At the DFT (r2SCAN) level, HfRuSi (Ima2) shows a formation energy per atom of -1.0 eV per atom. At the DFT (r2SCAN) level, Ba2Mg6Si3 (C2/m) shows a volume per atom of 28 Å³ per atom.